Simulation summary

HSE06@PBE predicts that Cd2HgS2Se(010) (Cm) (film 4.1 angstroms in thickness) has a calculated smallest direct gap of 2.588 eV. DFT (LDA) gives the (11-20) surface of Hg2STe (R3m) (4.4 Å film) a calculated smallest direct gap of 1.378 eV. HSE06@PBE predicts that a (110) film of InAs (about 9 Å thick, with phosphorus in place of the outermost arsenic) has a calculated smallest direct gap of 1.308 eV. DFT-HSE06 predicts that FeC2N2Te2 (C2/m) has a calculated smallest direct gap of 2.575 eV. HSE06@PBE predicts that Y2O3(0001) (R-3c) (film 5.1 angstroms in thickness) has a calculated smallest direct gap of 3.847 eV. When bulk Y2O3 (Ia-3) is measured, the band gap is 5.6 eV (approximate). HSE06@PBE predicts that 3R-MoS2 (R3m) has a calculated smallest direct gap of 2.282 eV. rev-vdW-DF2 gives a sheet of romarchite (SnO) (3 layers thick) a calculated smallest direct gap of 1.925 eV. In the lab, bulk SnO (P4/nmm) shows a smallest direct gap of 2.5 eV. DFT-HSE06 gives B2 CsH a calculated smallest direct gap of 3.663 eV. In the lab, CsH (Fm-3m) shows a band gap of 4.4 eV (at zero pressure).